First-principles data

[DD-RSH-CAM] h-BN in P6₃/mmc, Gd replacing B: distance from the Gd atom to its nearest neighbour, N (charge -1) = 2.14 Å, displacement of the Gd atom from the lattice site (charge -1) = 1.12 Å
[r²SCAN] ordered In₀.₁₂₅Al₀.₈₇₅N in Cm, Gd replacing In, an ordered alloy: distance from the Gd atom to its nearest neighbour, N (charge +1) = 2.15 Å, displacement of the Gd atom from the lattice site (charge +1) = 0.16 Å, distance from the Gd atom to its nearest neighbour, N (charge 0) = 2.16 Å, displacement of the Gd atom from the lattice site (charge 0) = 0.03 Å
[HSE] Si₂CN₄ in Aea2, Gd replacing Si: distance from the Gd atom to its nearest neighbour, N (charge +3) = 2.20 Å, displacement of the Gd atom from the lattice site (charge +3) = 2.26 Å, distance from the Gd atom to its nearest neighbour, N (charge 0) = 2.23 Å, displacement of the Gd atom from the lattice site (charge 0) = 1.03 Å, distance from the Gd atom to its nearest neighbour, N (charge -1) = 2.24 Å, displacement of the Gd atom from the lattice site (charge -1) = 0.77 Å
[r²SCAN] β-Si₃N₄ in P6₃/m, Gd replacing Si (remark: this charge state isn't settled): distance from the Gd atom to its nearest neighbour, N (charge +2) = 2.23 Å, displacement of the Gd atom from the lattice site (charge +2) = 2.26 Å, distance from the Gd atom to its nearest neighbour, N (charge +1) = 2.22 Å, displacement of the Gd atom from the lattice site (charge +1) = 2.15 Å